## Er2Co3Al9 (space group Cmcm)
r²SCAN results
formation energy per atom: -0.54 eV/atom

## Mn4PbSb3 (space group P-6m2, no. 187)
r²SCAN with spin-orbit coupling in second variation results
orbital magnetic moment of the most magnetic atom (r2SCAN): 0.018 μB